Computed values

the ScBr–ScSi(010) adsorption system (scandium/silicon surface termination, Miller indices in the c < a < b setting) was studied in rev-vdW-DF2, where its shortest Sc-Si distance (adsorbate Sc, surface Si) equals 2.58 Å, its shortest Sc_ads–Sc_surf distance equals 3.29 Å, its shortest Br-Sc distance (adsorbate Br, surface Sc) equals 2.73 Å and its Sc-Br bond length of the adsorbed species equals 2.61 Å.